DFT results

r²SCAN+rVV10 predicts that the reaction P-O + CH3OH → P-OCH3 + H-O of one molecule with one P-O bond in borophosphosilicate glass with three B and two P to 14 Si (modelled as Si28B6P4O75) (at one 1.59 Å bond picked as typical, with the attacked P bonded to 4 O, and the leaving O to 1 P and 1 Si at an angle of 129° to the bond, in the product) (remark: the glass is a bond-switching model) has a P(attacked)–O(leaving) distance of 3.49 angstrom, a d(P–O) between the attacked atom and the O from the molecule of 1.57 angstrom, an O(molecule)–H(transferred) distance of 4.69 angstrom and an O···H distance (leaving atom to transferred atom) of 0.97 angstrom.